Calculated properties

Formula  Case  Method  Remark  C_Q(⁷¹Ga) [MHz]  EFG asymmetry parameter η
low-density amorphous InGaZnO4 (4.75 g/cm³)  Ga atom (bonded to 4 O; 3.10 Å from the defect) at interstitial H (charge +1; as a hydroxyl; nearest metals Ga at 2.2 Å, Zn at 2.3 Å, Zn at 2.4 Å, In at 3.1 Å and Ga at 3.1 Å)  r2SCAN meta-GGA  such values missed their lab check; a learned potential made the glass; includes a lasting rearrangement of the glass; the sign means little, as η is near 1  14.5  0.95